Simulation summary

Compound, Space group, System, Method, Remark, Result
Pb2CdSnS4, "R-3m, rhombohedral", -, rSCAN, doubtful: it includes the strain energy of another functional's geometry, formation energy -0.60 eV per atom
ordered Sr3As0.5P1.5, "Cm, monoclinic", -, DFT-HSE06, doubtful: it relaxed to a cell whose proportions differ from the given one's by over 8%, mean atomic volume 32.2 Å³ per atom
CdMg2Se3, "Immm, orthorhombic", -, DFT-r2SCAN, -, density ρ 5.141 g/cm³; avg. NN distance r_NN 2.747 Å; length of lattice vector a 3.927 Å; cell parameter along the b axis 5.550 Å; c lattice constant 11.79 Å; mean Cd-site bond distance (CN = 6) 2.811 Å
MgZnS2, I-42d, "+3% uniaxial strain along [110], other dimensions held", MS1, -, energy difference ΔE with respect to the unstrained lattice 6.778 meV atom⁻¹; applied uniaxial stress (σ > 0 for tension) 3.453 GPa